First-principles data

| Compound | Symmetry | Case | Functional | Remark | Result |
|---|---|---|---|---|---|
| Y2Co2Al | Immm, no. 71 | V_Y (q = 0) defect, Y-rich conditions | DFT (r2SCAN) | - | formation energy E_f 2.5 eV |
| La3Nb8O24 | C2/m | - | r2SCAN, harmonic | - | softest optical mode frequency at the Γ point (r2SCAN, negative for an unstable mode) 57 cm^-1; maximum Γ-point phonon frequency ω_max (r²SCAN, no non-analytic term correction) 890 cm^-1; DFT (r2SCAN) frequency of the lowest-lying period-doubling lattice mode (imaginary taken as negative) -53 cm^-1; largest imaginary phonon frequency (r2SCAN, given as negative, 0 if none) -53 cm^-1; upper limit of the r2SCAN phonon spectrum 912 cm^-1 |
| Sm16RuZn7Sb32 | I-42m, no. 121 | - | r2SCAN+rVV10 | 4f moments left out; the magnetic order is undecided | largest atom-resolved magnetic moment 0.73 μ_B; magnetic polarization J 0.00 T; magnitude of the spin polarization at the Fermi level 0.00 %; magnetic energy difference ΔE = E_other − E_FM (lowest-energy other order) -3 meV per magnetic atom |
| Sc2Pd3Sn | P-3m1, no. 164 | - | DFT (r2SCAN) | - | magnetic moment per atom 0.0 μB per atom |